Simulation summary

According to r²SCAN, NaSc6N2 [#143] has a mass density of 2.88 g/cm3, a formation energy with respect to competing phases of 74 meV/atom, an atomisation energy per atom of 4.77 eV/atom and a density of states at the Fermi level of 0.53 per eV per atom.